Simulation summary

DFT-r2SCAN run on PbMgTeO6 (space group P-31c) finished: volume per atom = 11.8 A^3/atom
DFT-r2SCAN run on CaMg (space group Pm-3m) finished: volume per atom = 31.3 A^3/atom